crystal	space group	case	functional	remark	result
SiC	P6₃/mmc	-	r²SCAN	-	density of states within about 0.2 eV of the Fermi energy 0.073 states/eV per atom; energy relative to the P3m1 phase 850.9 meV atom⁻¹
MoN (molybdenum nitride)	P6₃/mmc	-	LAK	-	density of states within about 0.2 eV of the Fermi energy 0.356 states/eV per atom
Mo-Pt compound MoPt₅	Cm	+3% biaxial strain parallel to (001), zero out-of-plane strain	LDA	-	density of states within about 0.2 eV of the Fermi energy 1.015 states/eV per atom; ΔE vs. the undeformed cell 46.65 meV atom⁻¹; mean in-plane stress σ∥ (positive = tensile) 15.87 GPa
Mn₂SbCl	P3m1	-	r2SCAN+rVV10	doubtful: the cell's symmetry or starting geometry may have kept it from a lower structure	density of states within about 0.2 eV of the Fermi energy 0.262 states/eV per atom; average vF 2.969 10⁵ m/s; spin polarization near EF -36.14 %; max. atomic spin moment ms 4.485 μ_B